DFT results

Q: What does DFT (LDA) give for HfZr2TiS8 (space group R3m)?
A: The density of states within about 0.4 eV of the Fermi level is 0.322 states/eV per atom.

Task: estimate the PET-OMAD-S (machine-learned potential) result for Cs2CuGaCl6 (space group #164).
Answer: volume 26.5 Å³/atom

Q: What does GFN1-xTB (tight binding) give for SnSi3 (space group #115) (+5.4% shear, axes [100] and [001])?
A: The energy relative to the unstrained cell is 8.490 meV/atom and the shear stress is 2.095 GPa.

Q: What does HSE06@PBE give for GeSi2O6 (space group #5) (uniaxial ε_[001] = +2%, ε⊥ = 0)?
A: The computed band gap is 6.63 eV.